Calculated properties

PBEsol+SOC predicts that a (110)-oriented TiNbMnRu surface (space group F-43m, no. 216) (4.3 Å slab) has a work function of 4.36 eV.